First-principles data

When interstitial Rh in alpha-Al2O3 in R-3c (net spin 1 μB at charge 0 and 0 μB at charge -1) is calculated with DD-r2SCAN (remark: such values missed their lab check), the vertical photoluminescence energy for electron capture at charge 0 is 1.01 eV, the vertical photoionization energy for electron emission from charge state -1 is 5.18 eV, the Eem^vert (h⁺ capture, initial q = -1) is 4.96 eV and the vertical optical ionization energy, hole to the valence band, initial charge state 0 is 9.14 eV.
When a Mo atom (in C8H25MoN4; bonded to 4 N, and to 2 O of the surface) of reacted Mo(NMe2)4 (turned into C8H25MoN4 (with H from the slab, on O)) on a-SiO2 (4.1 OH/nm²) (coverage 0.69 per nm²) is calculated with r2SCAN+rVV10 (remark: one small patch, and a learned potential made the glass; the surface is metastable, as it has a lower form; other products may be lower), the shortest Mo–N bond is 1.93 Å, the largest bonded Mo–N distance is 2.37 Å, the minimum adsorbate–substrate bond length d(Mo–O) is 2.37 Å, the longest Mo–O bond length to the surface is 2.38 Å and the vertical distance above the highest heavy atom of the adsorbate-free surface is 1.2 Å.
We ran r2SCAN on cubic Laves phase SrPd2 (r2SCAN structure) and found that its specific Sharvin conductance, (001) plane is 0.237 ×10¹⁵ S/m², its specific Sharvin conductance, (110) plane is 0.236 ×10¹⁵ S/m² and its specific Sharvin conductance, (111) plane is 0.243 ×10¹⁵ S/m².
We ran dielectric-dependent range-separated hybrid r2SCAN on intralayer C interstitial in free-standing monolayer 2H-MoS2 (remark: a charge is only barely stable) and found that its stable charge state at midgap Fermi level is 0.00 e, its maximum stable charge state is 2 e and its q_min (stable charge states) is -1 e.
When dichlorobis(cyclopentadienyl)hafnium adsorbed on AlN(0001) with three NH2 and one NH3 per four surface Al atoms (1.00 nm² cell) is calculated with transition-state theory on r2SCAN+rVV10 (remark: not checked against measurements; the polar slab has an unscreened field), the Arrhenius desorption activation energy of the intact molecule at 250 °C is 0.64 eV, the log10 of the pre-exponential for desorption of the adsorbed molecule without reaction, in s⁻¹, at 250 °C is 17.5, the log10 of the molecular desorption rate constant in s⁻¹ at 150 °C is 9.9, the log10 of the molecular desorption rate constant in s⁻¹ at 250 °C is 11.3, the log10 of the molecular desorption rate constant in s⁻¹ at 350 °C is 12.3 and the log10 of the molecular desorption rate constant in s⁻¹ at 450 °C is 13.0.
When the gas-phase dissociation GaFCl⁻ → GaCl⁻ + F is calculated with ωB97M-V//ωB97X-D3(BJ) (remark: not checked against measurements), the dissociation energy at 0 K is 5.89 eV.
When the reaction MoCl4* + H2 → MoHCl3* + HCl on amorphous HfO2 with 6.7 OH per nm², carrying the product of MoCl5 → MoCl4* + Cl* (1.19 nm² cell, gas at 10 Pa) is calculated with transition-state theory on HSE06-D3(BJ)//r2SCAN+rVV10 (remark: not checked against measurements; one patch of a glass that a learned potential made), the log10 of the net turnover frequency in s⁻¹ at 150 °C, neglecting competing reactions is -11.1, the log10 of the net turnover frequency in s⁻¹ at 250 °C, neglecting competing reactions is -8.4, the log10 of the net turnover frequency in s⁻¹ at 350 °C, neglecting competing reactions is -6.6 and the log10 of the net turnover frequency in s⁻¹ at 450 °C, neglecting competing reactions is -5.4.
When a pair of neutral Ne and As atoms in vacuum (lowest electronic state found, classical scattering by the repulsive part of the potential, by centre-of-mass energy) is calculated with scalar-relativistic ωB97M-V (remark: not checked against measurements), the transport cross-section σtr at E = 100 eV is 2.74 Å², the transport cross-section σtr at E = 300 eV is 1.65 Å², the transport cross-section σtr at E = 1000 eV is 0.788 Å² and the transport cross-section σtr at E = 3000 eV is 0.357 Å².
When a Ga atom (neighbours O at 1.87, 1.92, 1.95, 1.95 and 1.97 Å; nearest metal Ga at 2.87 Å; 4.58 Å from the defect) at an O vacancy (charge +1; the missing O was bonded to 3 Ga; nearest metals Ga at 1.6 Å, Ga at 1.9 Å, Ga at 2.7 Å, Zn at 3.2 Å and Zn at 3.2 Å) in amorphous Ga-Zn-O with Ga:Zn = 1:1 is calculated with LAK on r2SCAN geometries (remark: a learned potential made the glass; this form is never the stable one in HSE06), the spin-up minus spin-down s-electron count in the atomic PAW sphere is 0.001 electrons, the np↑ − np↓ within the atomic PAW sphere is 0.002 electrons and the d-orbital spin population in the atom's PAW sphere is 0.001 electrons.
We ran r2SCAN+rVV10 on MeOH adsorbed on Si0.5Ge0.5(100), with OH on each dimer's Si and H on its Ge, on alternate sides of the row (coverage 0.82 per nm², intact) (remark: one random arrangement of the alloy) and found that its shortest O-H···O hydrogen bond length, from surface H to acceptor O is 1.71 Å, its largest change in oxygen-hydrogen bond length on adsorption is 0.011 Å, its largest change in carbon-hydrogen bond length on adsorption is -0.006 Å and its largest change in carbon-oxygen bond length on adsorption is 0.003 Å.
We ran ωB97M-V/SMD//B3LYP-D4 with 12 explicit outer waters plus a DLPNO-CCSD(T) correction found without them on the dissociation of [Ga(C2O4)(H2O)4]⁺ into [Ga(C2O4)(OH)(H2O)3] and H⁺ in aqueous solution (ligand, in any protonation state: oxalate) (remark: the same calculation in ωB97M-V/SMD missed its lab check; the method's mean absolute error on like measurements is 1.9 log units) and found that its pKa (25 °C) is 4.6.
When Ti/1T-HfS2 monolayer (single adatom) is calculated with rev-vdW-DF2 (remark: the same calculation in r2SCAN+rVV10 missed its lab check on barriers), the hopping barrier along the easiest diffusion direction is 1.152 eV.
When Y on As's site in monoclinic As2Se3 in P21/c (on the 4e site with 3 Se neighbours at a mean 2.42 Å, in the growth that favours it most, with chemical potentials relative to the elements of -5.14 eV for Y and 0 eV for As) is calculated with r2SCAN+rVV10 with HSE06 band edges (remark: not converged with the cell's size; not checked against measurements), the formation energy (charge +2, Fermi level at VBM) is 0.54 eV, the formation energy (charge +1, Fermi level at VBM) is 1.06 eV, the formation energy (charge 0, Fermi level at VBM) is 1.20 eV and the formation energy for EF in the middle of the band gap is 1.20 eV.
When Mn solute at the Rh Σ5(210)[001] STGB (fcc) (substituting for Rh, 6.19 solute atoms per nm²) is calculated with LDA + Landauer transport (remark: the same calculation in r2SCAN missed its lab check on pure metals' clean boundaries; what a magnetic solute adds depends strongly on the functional; may not be converged), the specific resistance for spin-up electrons is 0.945 fΩ m² and the AR_↓ is 1.16 fΩ m².
When epitaxial Au strained to the in-plane lattice of Pt(111) is calculated with rev-vdW-DF2 (remark: the same calculation in r2SCAN+rVV10 missed its lab check on wetting), the wetting energy per atom for monolayer 1 (relative to unstrained bulk metal, negative if wetting is favorable) is -0.28 eV, the ΔE per atom for adding monolayer 2 from unstrained bulk metal is -0.03 eV, the ΔE per atom for adding monolayer 3 from unstrained bulk metal is 0.04 eV, the difference in surface energy between the 1 ML-covered and clean substrate, film atoms referenced to the bulk metal is -0.67 J/m^2, the mean adatom binding energy in the first ML, gas-phase atom reference (positive = bound) is 3.65 eV and the energy of the substrate-capped first monolayer relative to the uncapped overlayer, per film atom is 0.30 eV.
We ran RPBE ΔSCF on r2SCAN+rVV10 geometries on a C atom (in CH3; bonded to 3 H, and to 3 Ru of the surface) of reacted AlMe2(OiPr) (split into C4H10AlO (on Ru) and CH3 (on Ru)) on bare Ru(0001) (coverage 0.99 per nm²) (remark: not checked against measurements; other products may be lower) and found that its ΔEB(C 1s) relative to C bonded to 3 H and Al in AlMe2(OiPr)(g), after adding the adsorbate-free surface's work function Φ is -0.44 eV.